Computed values

According to PET-OMAD-S (machine-learned potential), the hexagonal ordered Hf0.5Zr0.5N (11-20) surface (P-6m2, no. 187) (t_film = 9.4 Å) has a surface energy σ of 2.52 J/m².
According to GGA-PBE, the rocksalt hafnium nitride (001) surface (t_film = 6.8 Å) (remark: doubtful: it includes the strain energy of another functional's geometry) has a surface energy σ of 1.41 J/m².
According to GGA-PBEsol, the monoclinic ordered Hf0.5Zr0.5O2 (010) surface (P2_1/m, no. 11) (t_film = 3.6 Å) has a surface energy σ of 0.99 J/m².
According to GGA-PBEsol, the alpha-zinc chloride (110) surface (t_film = 7.8 Å) has a surface energy σ of 0.27 J/m².
According to GGA-PBEsol, the rhombohedral Zr2CN (11-20) surface (R-3m, no. 166) (t_film = 4.9 Å) has a surface energy σ of 3.36 J/m².
At the GGA-PBEsol level, the (11-20) surface of wurtzite CdTe (P63mc) (4.6 Å film) shows a surface energy σ of 0.23 J/m².
According to rev-vdW-DF2, the rhombohedral TaSiC2 (11-20) surface (R3m, no. 160) (t_film = 9.6 Å) (remark: doubtful: it includes the strain energy of another functional's geometry) has a surface energy σ of 2.11 J/m².
According to GGA-PBEsol, the (11-20) surface of AlBAs2 (R3m) (9.2 Å film) has a surface energy σ of 0.65 J/m².
When Fe (δ, Im-3m) is measured, the mean surface energy is 2.08 J/m² (at the melting point). At the revPBE level, the (111) surface of bcc Fe (Im-3m) (4.9 Å film) (remark: doubtful: it includes the strain energy of another functional's geometry) shows a surface energy σ of 2.59 J/m².
At the LDA level, the monoclinic KO3Cl (010) surface (t_film = 5.6 Å) shows a surface energy σ of 0.30 J/m².
At the LDA level, a (110)-oriented surface of tetragonal chromium disulfide (CrS2) (I-42d, no. 122) (t_film = 7.2 Å) (remark: doubtful: the cells may differ in a second way, such as a distortion that only some of them made, so their differences needn't come from the stated change) shows a surface energy σ of -0.04 J/m².
At the SevenNet-0 (machine-learned potential) level, the tetragonal strontium titanate (100) surface (I4/mcm, no. 140) (t_film = 5.6 Å) shows a surface energy σ of 0.72 J/m².
According to SevenNet-l3i5 (machine-learned potential), a (101)-oriented surface of tetragonal cupric oxide (CuO) (P4_2/mmc, no. 131) (t_film = 10.1 Å) has a surface energy σ of 0.60 J/m².
At the GGA-PBEsol level, the rocksalt nickel oxide (110) surface (t_film = 5.8 Å) (remark: not the ground state) shows a surface energy σ of 1.02 J/m².
At the SevenNet-l3i5 (machine-learned potential) level, the (010) surface of Mn2GaB (Pmn21) (6.5 Å film) shows a surface energy σ of 1.21 J/m².
At the LDA level, the trigonal In2AlPSb2 (11-20) surface (P3m1, no. 156) (t_film = 4.4 Å) (remark: doubtful: it includes the strain energy of another functional's geometry) shows a surface energy σ of 0.42 J/m².
At the MACE-MPA-0 (machine-learned potential) level, the monoclinic ScLuO3 (001) surface (C2/m, no. 12) (t_film = 11.7 Å) shows a surface energy σ of 0.85 J/m².
In experiments on TiO2 (rutile, P42/mnm), the mean surface energy is 2.2 J/m² (surface enthalpy). According to LAK, a (10-11)-oriented surface of hexagonal titanium dioxide (TiO2) (P6_222, no. 180) (t_film = 7.8 Å) (remark: doubtful: it includes the strain energy of another functional's geometry) has a surface energy σ of 0.34 J/m².
According to SevenNet-0+D3(BJ) (machine-learned potential), the tetragonal ordered Ga0.5Al0.5N (110) surface (P4/mmm, no. 123) (t_film = 4.1 Å) has a surface energy σ of 1.37 J/m².
According to LDA, the rhombohedral NiHgAl4 (11-20) surface (R-3m, no. 166) (t_film = 8.3 Å) (remark: doubtful: it includes the strain energy of another functional's geometry) has a surface energy σ of 1.53 J/m².
At the GGA-PBE level, the tetragonal Y2Sc2InN5 (110) surface (I4/mmm, no. 139) (t_film = 4.7 Å) shows a surface energy σ of 0.87 J/m².
According to RPBE, the wurtzite aluminum arsenide (11-20) surface (P6_3mc, no. 186) (t_film = 4.0 Å) (remark: doubtful: it includes the strain energy of another functional's geometry) has a surface energy σ of 0.50 J/m².
According to r2SCAN+rVV10, the monoclinic LiCo2GaO4 (010) surface (C2/m, no. 12) (t_film = 4.2 Å) has a surface energy σ of 1.94 J/m².
According to GGA-PBE, a (001)-oriented surface of orthorhombic cadmium metastannate (CdSnO3) (Pnma, no. 62) (t_film = 11.1 Å) has a surface energy σ of 1.02 J/m².